DFT results

Compound	Symmetry	Case	Functional	Remark	Result
ScYAlN3	P3m1	(11-20) surface, 6.3 Å film	LDA	-	mean nearest-neighbour distance 1.992 Å; film thickness measured between the outermost atomic centers 5.197 Å; minimum nearest-neighbour distance 1.847 Å
Al2GeSiO7	Cm	(010) surface, 11.8 Å film	PBEsol	-	mean nearest-neighbour distance 1.716 Å; film thickness measured between the outermost atomic centers 10.88 Å; minimum nearest-neighbour distance 1.598 Å
GaAlS3	C2/m, no. 12	(010) slab, 7.2 Å film	PBEsol	-	mean nearest-neighbour distance 2.258 Å; film thickness measured between the outermost atomic centers 5.908 Å; minimum nearest-neighbour distance 2.182 Å
Li2Sr2CTe	Pmn21, no. 31	(100) slab, 8.2 Å film	PBEsol	-	mean nearest-neighbour distance 2.415 Å; film thickness measured between the outermost atomic centers 7.915 Å; minimum nearest-neighbour distance 2.048 Å
HfTiSi4	Amm2	(010) surface, 3.6 Å film	PBEsol	-	mean nearest-neighbour distance 2.492 Å; film thickness measured between the outermost atomic centers 3.207 Å; minimum nearest-neighbour distance 2.404 Å
MnFe3	P-6m2, no. 187	(11-20) slab, 4.9 Å film	PBEsol	doubtful	mean nearest-neighbour distance 2.295 Å; film thickness measured between the outermost atomic centers 3.462 Å; minimum nearest-neighbour distance 2.287 Å
antifluorite dirhodium phosphide	-	(111) slab, 9.5 Å film	PBEsol	-	mean nearest-neighbour distance 2.360 Å; film thickness measured between the outermost atomic centers 7.775 Å; minimum nearest-neighbour distance 2.353 Å
Mg2AuCd	Fm-3m, no. 225	(110) slab, 9.4 Å film	PBEsol	-	mean nearest-neighbour distance 2.822 Å; film thickness measured between the outermost atomic centers 7.904 Å; minimum nearest-neighbour distance 2.716 Å
Janus PtSSe	-	two-dimensional (2D) nanosheet, 2 layers	PBE+D3(BJ)	-	mean nearest-neighbour distance 2.445 Å; separation of the outermost nuclei along the surface normal 7.414 Å; mean interlayer spacing ⟨d⟩ 4.867 Å
InBP2	P3m1, no. 156	(11-20) slab, 7.3 Å film	PBE	-	mean nearest-neighbour distance 2.100 Å; film thickness measured between the outermost atomic centers 6.399 Å; minimum nearest-neighbour distance 1.910 Å
ZrSSe	Cm, no. 8	two-dimensional (2D) nanosheet, 1 layer	rVV10	-	mean nearest-neighbour distance 2.624 Å; separation of the outermost nuclei along the surface normal 3.243 Å; unit cell dimension a 6.515 Å; b-axis lattice constant 7.538 Å
TaNb2C3	Immm	(001) surface, 14.3 Å film	PBE	-	mean nearest-neighbour distance 2.188 Å; film thickness measured between the outermost atomic centers 12.66 Å; minimum nearest-neighbour distance 2.095 Å
bcc wolfram	-	(110) slab, 11.2 Å film	PBEsol	-	mean nearest-neighbour distance 2.683 Å; film thickness measured between the outermost atomic centers 8.790 Å; minimum nearest-neighbour distance 2.672 Å
CoAl6	C2/m	(001) surface, 19.0 Å film	PBE	-	mean nearest-neighbour distance 2.604 Å; film thickness measured between the outermost atomic centers 18.16 Å; minimum nearest-neighbour distance 2.507 Å
B3N2P	P3m1, no. 156	(11-20) slab, 6.9 Å film	PBEsol	-	mean nearest-neighbour distance 1.588 Å; film thickness measured between the outermost atomic centers 6.738 Å; minimum nearest-neighbour distance 1.457 Å
ordered Ga0.5Al0.5Sb	R3m, no. 160	(11-20) slab, 4.3 Å film	PBEsol	-	mean nearest-neighbour distance 2.613 Å; film thickness measured between the outermost atomic centers 2.789 Å; minimum nearest-neighbour distance 2.601 Å
ordered Al0.5Ga0.5As	Cm, no. 8	(010) slab, 17.9 Å film	LDA	-	mean nearest-neighbour distance 2.424 Å; film thickness measured between the outermost atomic centers 16.31 Å; minimum nearest-neighbour distance 2.387 Å
Al5P3As2	Imm2	(100) surface, 5.9 Å film	PBE	-	mean nearest-neighbour distance 2.380 Å; film thickness measured between the outermost atomic centers 4.484 Å; minimum nearest-neighbour distance 2.336 Å
TiNbSi4	Amm2, no. 38	(010) slab, 5.3 Å film	PBEsol	-	mean nearest-neighbour distance 2.489 Å; film thickness measured between the outermost atomic centers 3.803 Å; minimum nearest-neighbour distance 2.395 Å
Hf2Ge	-	slab model of the (101) surface, about 8 Å thick, with Li for the outermost Hf	PBEsol	-	mean nearest-neighbour distance 2.689 Å; separation of the outermost nuclei along the surface normal 6.717 Å; distance from a substituted site to the nearest host atom in the film 2.651 Å
rutile-type silicon(IV) oxide	-	(001) slab, 6.7 Å film	r²SCAN	-	mean nearest-neighbour distance 1.698 Å; film thickness measured between the outermost atomic centers 5.572 Å; minimum nearest-neighbour distance 1.650 Å
NaSbSeTe	Pmn21, no. 31	two-dimensional (2D) nanosheet, 1 layer	PBE+D3(BJ)	-	mean nearest-neighbour distance 2.756 Å; separation of the outermost nuclei along the surface normal 9.515 Å; unit cell dimension a 4.233 Å; b-axis lattice constant 4.267 Å
TiO2-II	Pbcn	(100) surface, 4.6 Å film	PBE	-	mean nearest-neighbour distance 1.796 Å; film thickness measured between the outermost atomic centers 4.362 Å; minimum nearest-neighbour distance 1.783 Å
Ba2PtAuAs2	P-6m2, no. 187	(11-20) slab, 8.9 Å film	PBE	-	mean nearest-neighbour distance 2.742 Å; film thickness measured between the outermost atomic centers 7.077 Å; minimum nearest-neighbour distance 2.433 Å